{"formula": "W3MoS2Se4Te2", "sg": "P3m1", "case": "As substituting for Se (site 3 of 4), 1 in 12", "xc": "MACE-MPA-0 (machine-learned potential)", "remark": "doubtful: it includes the strain energy of another functional's geometry", "ΔE_sub [eV]": 1.3}
{"formula": "ε-InSe", "sg": "P-6m2", "case": "Mg substituting for Se (site 1 of 2), 1 in 16", "xc": "r2SCAN+rVV10", "unit cell dimension a [Å]": 4.023, "c-axis lattice parameter [Å]": 16.50, "average bond length at the dopant site (3 nearest neighbors) [Å]": 2.893, "volumetric strain based on volume per atom [%]": -1.783}
{"formula": "CaSb (10-10) surface", "sg": "P63/mmc", "case": "t_film = 4.1 Å", "xc": "MS-PBEl", "WF [eV]": 2.7}
{"formula": "MgCd2Se2Te (11-20) surface", "sg": "P3m1", "case": "t_film = 8.7 Å", "xc": "r2SCAN", "EA [eV]": 3.8}
{"formula": "Hf2Co5B4", "sg": "Fmmm", "case": "cobalt-site gold (site 1 of 3), site fraction 1/15", "xc": "HSE06", "average DOS within approximately ±0.4 eV of the Fermi level [states/eV per atom]": 0.211}
{"formula": "Ag2ZnAsSe2S2", "sg": "C2", "xc": "BEEF-vdW", "remark": "doubtful: it includes the strain energy of another functional's geometry", "ΔHf [eV per atom]": -0.2}
{"formula": "tetragonal Be12Ti", "case": "titanium-site magnesium, site fraction 1/4", "xc": "PBEsol", "ΔE_sub [eV]": 2.4}
{"formula": "Y4SeS2 (11-20) surface", "sg": "R-3m", "case": "t_film = 9.6 Å", "xc": "PET-OMAD-S (machine-learned potential)", "surface energy per unit area [J/m^2]": 1.1}
{"formula": "K3CrO8", "sg": "I-42m", "case": "potassium-site barium (12-fold site), site fraction 1/6", "xc": "r2SCAN+rVV10", "ΔE_sub [eV]": -1.8}
{"formula": "Hf4Pd", "sg": "I4/mmm", "case": "hafnium-site molybdenum (13-fold site), site fraction 1/20", "xc": "r2SCAN", "average DOS within approximately ±0.4 eV of the Fermi level [states/eV per atom]": 0.941}
{"formula": "Cr2Co", "sg": "I4/mmm", "case": "neutral Cr vacancy, 27-atom cell, Co-rich", "xc": "SevenNet-0 (machine-learned potential)", "E_form [eV]": 1.1}
{"formula": "CoZnSb", "sg": "F-43m", "case": "neutral antimony self-interstitial, supercell size: 24 atoms", "xc": "MS-PBEl", "average DOS within approximately ±0.4 eV of the Fermi level [states/eV per atom]": 0.559}